Simulation summary

According to r²SCAN+rVV10, orthorhombic intermetallic MoRu$_3$Al$_2$ [Cmmm, orthorhombic] has a mean density of states in a window of roughly ±0.4 eV centred on E$_F$ of 0.338 states/eV per atom.
At the PBEsol level, neutral H$_{\mathrm{i}}$ in trigonal LaIrCoO$_6$ (lanthanum iridium cobalt oxide) [P312, trigonal] (27 atoms per supercell) shows a mean density of states in a window of roughly ±0.4 eV centred on E$_F$ of 0.582 states/eV per atom, a spin polarisation of the electronic states near the Fermi level of -12.83 %, a net spin magnetization integrated over the cell of 6.576 μB and a maximum local spin moment of 0.786 μB.
At the OFR2 level, tetragonal LaPt$_3$B (lanthanum platinum boride) [P4mm, tetragonal] shows a mean density of states in a window of roughly ±0.4 eV centred on E$_F$ of 0.184 states/eV per atom.
At the LDA level, rhombohedral Ta$_4$SeS$_7$ [R3m, rhombohedral] shows a mean density of states in a window of roughly ±0.4 eV centred on E$_F$ of 0.461 states/eV per atom.
At the rVV10 level, Fe$_{\mathrm{Mo}}$ (3-fold site) in trigonal VMoS$_3$Te [P3m1, trigonal] (1/6 substitution) shows a mean density of states in a window of roughly ±0.4 eV centred on E$_F$ of 0.457 states/eV per atom, a spin polarisation of the electronic states near the Fermi level of -15.51 %, a net spin magnetization integrated over the cell of 5.844 μB and a maximum local spin moment of 0.885 μB.
At the rev-vdW-DF2 level, monoclinic intermetallic BaSrPt$_2$Al$_3$ [Cm, monoclinic] shows a mean density of states in a window of roughly ±0.4 eV centred on E$_F$ of 0.508 states/eV per atom.
At the TM level, tetragonal intermetallic HfCoPt$_2$ [P4/mmm, tetragonal] shows a mean density of states in a window of roughly ±0.4 eV centred on E$_F$ of 0.390 states/eV per atom, a spin polarisation of the electronic states near the Fermi level of -69.81 % and a maximum local spin moment of 0.999 μB.
According to LDA, monoclinic VTi$_5$C$_2$N$_4$ [Cm, monoclinic] has a mean density of states in a window of roughly ±0.4 eV centred on E$_F$ of 0.390 states/eV per atom.
At the r²SCAN+D3(BJ)+SOC level, Zr$_{\mathrm{Ca}}$ in monoclinic intermetallic BaCaMg [C2/m, monoclinic] (1/12 substitution) shows a mean density of states in a window of roughly ±0.4 eV centred on E$_F$ of 1.220 states/eV per atom.
At the HSE06 level, Ni$_{\mathrm{Co}}$ (site 2 of 2) in rhombohedral intermetallic Fe$_3$Co$_4$ [R$\bar{3}$m, rhombohedral] (1/16 substitution) shows a mean density of states in a window of roughly ±0.4 eV centred on E$_F$ of 0.250 states/eV per atom, a spin polarisation of the electronic states near the Fermi level of -18.44 %, a net spin magnetization integrated over the cell of 65.97 μB and a maximum local spin moment of 3.324 μB.
At the rMS-RPBEl level, hexagonal intermetallic ScAuAl [P$\bar{6}$2c, hexagonal] shows a mean density of states in a window of roughly ±0.4 eV centred on E$_F$ of 0.446 states/eV per atom.
According to rev-vdW-DF2, Pt8ZrSn7 [P-6m2] (far pair) has a mean density of states in a window of roughly ±0.4 eV centred on E$_F$ of 0.451 states/eV per atom.
At the r²SCAN level, tetragonal W$_5$Ge$_4$Si$_6$ [I4mm, tetragonal] shows a mean density of states in a window of roughly ±0.4 eV centred on E$_F$ of 0.148 states/eV per atom, a shear modulus (VRH average) of 185.8 GPa, a VRH Young's modulus of 432.7 GPa, a C$_{11}$ of 409.8 GPa, a C$_{12}$ of 118.2 GPa and a C$_{13}$ of 95.00 GPa.
At the MS-PBEl level, trigonal Sc$_2$Zr$_3$N$_4$ (scandium zirconium nitride) [P$\bar{3}$m1, trigonal] shows a mean density of states in a window of roughly ±0.4 eV centred on E$_F$ of 0.348 states/eV per atom.
According to optB88-vdW, Mn$_{\mathrm{Cu}}$ in orthorhombic intermetallic CoAg$_2$Cu [Pmm2, orthorhombic] (25% Mn substitution) has a mean density of states in a window of roughly ±0.4 eV centred on E$_F$ of 0.812 states/eV per atom, a spin polarisation of the electronic states near the Fermi level of -59.89 %, a net spin magnetization integrated over the cell of 10.09 μB and a maximum local spin moment of 3.653 μB.
According to HISS, a neutral Se vacancy (3-fold site) in Ti2Se3 [P21/m] (30-atom cell) (remark: doubtful: the average over energy may be far from the value at the Fermi level itself, and can even change the other way) has a mean density of states in a window of roughly ±0.4 eV centred on E$_F$ of 0.208 states/eV per atom.
According to HSE06+D3(BJ), Au2As4OF23 [P1] has a mean density of states in a window of roughly ±0.4 eV centred on E$_F$ of 0.093 states/eV per atom.
According to MS0, K8Na3Tl13 [R-3m] (remark: doubtful: the average over energy may be far from the value at the Fermi level itself, and can even change the other way) has a mean density of states in a window of roughly ±0.4 eV centred on E$_F$ of 0.434 states/eV per atom.
According to HSE06, tetragonal intermetallic Ca$_2$Pt$_4$AgGa$_3$ [P$\bar{4}$m2, tetragonal] has a mean density of states in a window of roughly ±0.4 eV centred on E$_F$ of 0.296 states/eV per atom.
According to PBEsol, neutral Ta$_{\mathrm{Ti}}$ in cubic Ba$_2$TiTaO$_6$ (barium titanium tantalum oxide) [Fm$\bar{3}$m, cubic] (40 atoms per supercell) (remark: doubtful) has a mean density of states in a window of roughly ±0.4 eV centred on E$_F$ of 0.218 states/eV per atom.
According to PBEsol, Tl$_{\mathrm{In}}$ (site 2 of 2) in tetragonal intermetallic Mg$_{12}$RhIn$_3$ [P4/mmm, tetragonal] (1/6 substitution) has a mean density of states in a window of roughly ±0.4 eV centred on E$_F$ of 0.436 states/eV per atom.
At the HSE06 level, Pt$_{\mathrm{Cu}}$ in tetragonal intermetallic Sc$_4$ZrCu [P4/mmm, tetragonal] (1/4 substitution) shows a mean density of states in a window of roughly ±0.4 eV centred on E$_F$ of 0.838 states/eV per atom.
At the BEEF-vdW level, a neutral S-on-Se antisite (site 2 of 5) in a sheet of Hf2TaSSe5 (27-atom cell) (remark: doubtful) shows a mean density of states in a window of roughly ±0.4 eV centred on E$_F$ of 0.395 states/eV per atom.
According to AM05, monoclinic intermetallic Mg$_8$YZn$_4$ [C2/m, monoclinic] has a mean density of states in a window of roughly ±0.4 eV centred on E$_F$ of 0.351 states/eV per atom.
According to r²SCAN+D3(BJ)-ATM, Ti8In2C3N3 [P-3m1] has a mean density of states in a window of roughly ±0.4 eV centred on E$_F$ of 0.328 states/eV per atom.
According to LDA, hexagonal Mo$_5$Ta$_2$C$_3$N$_4$ [P$\bar{6}$m2, hexagonal] has a mean density of states in a window of roughly ±0.4 eV centred on E$_F$ of 0.423 states/eV per atom.
At the vdW-DF3-opt1 level, Ag$_{\mathrm{Pd}}$ in rhombohedral intermetallic Mg$_4$Pd$_3$ [R$\bar{3}$, rhombohedral] (1/12 substitution) (remark: doubtful) shows a mean density of states in a window of roughly ±0.4 eV centred on E$_F$ of 0.377 states/eV per atom.
At the PBEsol level, Co$_{\mathrm{Ir}}$ (site 1 of 3) in orthorhombic La$_2$TiIr$_4$Ge$_3$ (lanthanum titanium iridium germanide) [C222, orthorhombic] (1/12 substitution) shows a mean density of states in a window of roughly ±0.4 eV centred on E$_F$ of 0.685 states/eV per atom.
According to HSE06, Os$_{\mathrm{Fe}}$ in tetragonal ScCoFeSi$_2$ (scandium cobalt iron silicide) [I$\bar{4}$m2, tetragonal] (1/5 substitution) has a mean density of states in a window of roughly ±0.4 eV centred on E$_F$ of 0.322 states/eV per atom.
At the HSE06 level, YSc7 [Fm-3m] shows a mean density of states in a window of roughly ±0.4 eV centred on E$_F$ of 1.429 states/eV per atom.
At the LDA level, orthorhombic CoTeI [Pmmn, orthorhombic] shows a mean density of states in a window of roughly ±0.4 eV centred on E$_F$ of 0.943 states/eV per atom.
At the PBEsol level, Ca2Zn7Al [P-4m2] shows a mean density of states in a window of roughly ±0.4 eV centred on E$_F$ of 0.464 states/eV per atom.